Calculations on gaseous GeMe3(CH2tBu) with PBE0-D3(BJ) yield a shortest Ge–C bond distance between the central atom and a ligand of 1.955 Å, a r_max(Ge–C), central atom to ligand of 1.969 Å, an intrinsic atomic orbital charge on the central Ge of 0.99 e and a Bader partial charge on the Ge centre of 1.59 e.
Calculations on gaseous GeMe3(NHMe) (name: trimethyl(methylamino)germane) with ωB97X-D3(BJ) yield a distance from the Ge centre to the nearest ligand C atom of 1.947 Å, a max. central atom-ligand distance d(Ge-C) of 1.957 Å, a distance between the germanium and nitrogen atoms of 1.849 Å, a smallest C–Ge–C bond angle of 109 degrees, a maximum bond angle θ(C-Ge-C) of 112 degrees and a smallest C–Ge–N valence angle of 106 degrees.
With ωB97X-D3(BJ), we obtain for gaseous GeMe3(CH2tBu)⁺ (doublet, cation of: trimethyl(neopentyl)germane) a distance from the Ge centre to the nearest ligand C atom of 1.927 Å, a max. central atom-ligand distance d(Ge-C) of 2.291 Å, a smallest C–Ge–C bond angle of 96 degrees and a maximum bond angle θ(C-Ge-C) of 117 degrees.
Calculations on gaseous Ge(C5Me5)2 with PBE0-D3(BJ) yield a shortest Ge–C bond distance between the central atom and a ligand of 2.410 Å, a r_max(Ge–C), central atom to ligand of 2.637 Å, an intrinsic atomic orbital charge on the central Ge of 0.53 e and a Bader partial charge on the Ge centre of 0.83 e.